Computed values

r²SCAN gives a neutral As-on-Al antisite defect (AsAl) in Al2AsBi (I-42d) (32 atoms/cell) a mean outward relaxation of the nearest neighbours around the defect of 0.131 angstrom and a largest displacement magnitude among host-lattice atoms of 0.270 angstrom.
GGA-PBEsol gives a neutral Yb vacancy (VYb) (site 3 of 3) in Ag3Yb5 (Fmmm) (32 atoms/cell) a mean outward relaxation of the nearest neighbours around the defect of -0.059 angstrom and a largest displacement magnitude among host-lattice atoms of 0.254 angstrom.
r²SCAN gives a neutral Ge-on-Sc antisite defect (GeSc) in Sc2La3Ge3 (P63/mcm) (32 atoms/cell) a mean outward relaxation of the nearest neighbours around the defect of 0.381 angstrom and a largest displacement magnitude among host-lattice atoms of 0.504 angstrom.
r²SCAN predicts that a neutral P vacancy (VP) (site 2 of 3) in ordered NbAs0.375P0.625 (Cmm2) (32 atoms/cell) has a mean outward relaxation of the nearest neighbours around the defect of 0.034 angstrom and a largest displacement magnitude among host-lattice atoms of 0.067 angstrom.
r²SCAN predicts that a neutral Ni vacancy (next to 4 Fe, 6 Ni and 2 Pt) in Fe3Pt2Ni7 (P4/mmm) (48-atom cell) has a mean outward relaxation of the nearest neighbours around the defect of -0.024 angstrom and a largest displacement magnitude among host-lattice atoms of 0.088 angstrom.
r²SCAN gives a neutral Al-on-In antisite in ScIn2AlN4 (R-3m) (32-atom cell) a mean outward relaxation of the nearest neighbours around the defect of -0.134 angstrom and a largest displacement magnitude among host-lattice atoms of 0.146 angstrom.
r²SCAN gives a neutral In vacancy (VIn) in Al2InYN4 (I-4) (40 atoms/cell) a mean outward relaxation of the nearest neighbours around the defect of 0.241 angstrom and a largest displacement magnitude among host-lattice atoms of 0.291 angstrom.
r²SCAN predicts that a neutral Al vacancy (VAl) (next to 12 Al) in Al7Ti (Fm-3m) (32 atoms/cell) has a mean outward relaxation of the nearest neighbours around the defect of -0.011 angstrom and a largest displacement magnitude among host-lattice atoms of 0.011 angstrom.
r²SCAN gives a neutral Hg-on-Cd antisite defect (HgCd) (site 7 of 7) in ordered Cd0.875Hg0.125S (P3m1) (48 atoms/cell) a mean outward relaxation of the nearest neighbours around the defect of 0.021 angstrom and a largest displacement magnitude among host-lattice atoms of 0.032 angstrom.
GGA-PBEsol gives a neutral Al-on-Co antisite in IrCo2Al3 (P4/mmm) (24-atom cell) a mean outward relaxation of the nearest neighbours around the defect of 0.042 angstrom and a largest displacement magnitude among host-lattice atoms of 0.101 angstrom.
r²SCAN gives a neutral La vacancy (14-fold site) in La3Rh2 (R-3) (30-atom cell) a mean outward relaxation of the nearest neighbours around the defect of -0.036 angstrom and a largest displacement magnitude among host-lattice atoms of 0.370 angstrom.
r²SCAN predicts that a neutral N vacancy (VN) in Al2InNP2 (I-4m2) (30 atoms/cell) has a mean outward relaxation of the nearest neighbours around the defect of 0.195 angstrom and a largest displacement magnitude among host-lattice atoms of 0.235 angstrom.
HSE gives a neutral S vacancy (VS) (site 2 of 3) in Zn6S5Se (C222) (24 atoms/cell) a mean outward relaxation of the nearest neighbours around the defect of -0.066 angstrom and a largest displacement magnitude among host-lattice atoms of 0.657 angstrom.
r²SCAN gives a neutral Ru vacancy (VRu) in RuHf2Si2 (C2/m) (30 atoms/cell) a mean outward relaxation of the nearest neighbours around the defect of -0.135 angstrom and a largest displacement magnitude among host-lattice atoms of 0.205 angstrom.
r²SCAN+rVV10 gives a neutral Ru-on-Se antisite (site 1 of 4) in Ta3RuSe8 (Cm) (24-atom cell) a mean outward relaxation of the nearest neighbours around the defect of -0.159 angstrom and a largest displacement magnitude among host-lattice atoms of 0.250 angstrom.
r²SCAN predicts that a neutral Mg vacancy (VMg) in Cu3NiMg2 (R-3m) (24 atoms/cell) has a mean outward relaxation of the nearest neighbours around the defect of -0.018 angstrom and a largest displacement magnitude among host-lattice atoms of 0.247 angstrom.